First-principles data

| Compound | Space group | Case | Method | Result | measured |
|---|---|---|---|---|---|
| Ti-Nb-Mo-Ga compound TiNb2Mo3Ga2 | C2, monoclinic | - | r2SCAN | ΔE_f -0.25 eV per atom | - |
| Ac2SrSi2O8 | R-3m, rhombohedral | - | r2SCAN+rVV10 | mass per unit volume 6.88 g/cc; energy above the convex hull of competing phases 35 meV atom⁻¹ | - |
| Si13C12N | R3, rhombohedral | - | r2SCAN | ΔE_f -0.32 eV per atom | - |
| yttrium beryllium vanadium nitride YBe2VN4 | I-42m, tetragonal | - | HSE06 | theoretical bandgap energy 3.35 eV | - |
| CdZn2Sb3 | P21/c | temperature: 600, bands: hse06, carriers: holes, doping: 19 | strained cells' levels (r2SCAN, without spin-orbit coupling) | deformation potential E_def of the valence band 1.3 eV | - |
| manganese platinum oxide Mn2PtO6 | P2_12_12, orthorhombic | - | r2SCAN+U | maximum local magnetic moment 2.56 Bohr magnetons; magnetization 0.00 T; lowest energy among non-FM spin configurations, referenced to FM -11 meV per magnetic atom | - |
| GaAsSe | R-3m, rhombohedral | temperature: 600, bands: hse06, carriers: electrons, doping: 19 | r2SCAN's bands fitted to HSE06's (with spin-orbit coupling) | HSE06+SOC band gap of the bands used 0.95 eV | - |
| Pr-Cu-Sn compound Pr2CuSn4 | Pnma, orthorhombic | - | r2SCAN | mass per unit volume 7.51 g/cc; energy above the convex hull of competing phases -19 meV atom⁻¹; D(E_F) 0.33 per eV per atom | - |
| manganese iron arsenide Mn4FeAs4 | I4/m, tetragonal | - | r2SCAN | cell volume per atom 16.8 Å^3/atom | - |
| magnesium beryllium telluride MgBeTe2 | I-42d, tetragonal | - | G0W0 with spin-orbit coupling | theoretical bandgap energy 3.27 eV | - |
| DyScSe3 | Pnma | - | r2SCAN+rVV10 | mass per unit volume 6.18 g/cc; energy above the convex hull of competing phases 6 meV atom⁻¹ | - |
| copper oxide CuO | P6_222, hexagonal | - | r2SCAN+U | ΔE_f -0.73 eV per atom | CuO (C2/c): formation enthalpy = -0.835 eV/atom (291 K) |